Computed values

| Formula | Symmetry | Case | Theory | Remark | Quadrupole coupling eQVzz/h of ¹⁴N [MHz] | Net spin on the atom (in its Voronoi cell) [electrons] |
|---|---|---|---|---|---|---|
| AlN | - | vacancy on the Al sublattice adjacent to Zn replacing Al (V(Al)–Zn(Al)), charge 0, spin 1, about Cs symmetry, nucleus: N with 3 Al at 1.88 to 1.90 Å, 3.55 Å from the atom with the most spin, mean of 2 alike | r2SCAN on HSE06 geometries | the ground state is unsure; may be spin-contaminated | 5.64 | 0.818 |
| zinc-blende BN | - | H at an interstitial site adjacent to C replacing B (H(i)–C(B)), charge -1, spin 1/2, about Cs symmetry, nucleus: N with 1 C at 1.44 Å and 3 B at 1.53 to 1.61 Å, 1.44 Å from the atom with the most spin, mean of 2 alike | r2SCAN on HSE06 geometries | this charge is never the stable one | 1.92 | 0.028 |
| rutile SnO2 | P42/mnm | F on O's site next to N on O's site, charge +1, spin 1/2, about C2v symmetry, nucleus: N with 3 Sn at 2.09 to 2.15 Å, part of the defect and with the most spin | r2SCAN on HSE06 geometries | - | 3.91 | 0.918 |
| β-N4Si3 | - | Ti replacing Si adjacent to B replacing Si (Ti(Si)–B(Si)), charge 0, spin 1/2, about Cs symmetry, nucleus: N with 1 B at 1.57 Å and 2 Si at 1.73 Å, 2.55 Å from the atom with the most spin, mean of 2 alike | r2SCAN on HSE06 geometries | - | -2.37 | 0.042 |
| GaN | - | B replacing Ga adjacent to Al replacing Ga (B(Ga)–Al(Ga)), charge +1, spin 1/2, about Cs symmetry, nucleus: N with 1 Al at 1.89 Å and 2 Ga at 1.94 Å, with the most spin | r2SCAN on HSE06 geometries | - | 4.48 | 0.767 |
| 4H-CSi | - | N replacing C adjacent to Mg replacing Si (N(C)–Mg(Si)), 4H polytype, charge 0, spin 1/2, on the hexagonal site of C and the quasi-cubic site of Si, about C1 symmetry, nucleus: N with 3 Si at 1.82 to 1.83 Å and 1 Mg at 2.07 Å, part of the defect, 3.48 Å from the atom with the most spin | r2SCAN on HSE06 geometries | - | -2.20 | 0.007 |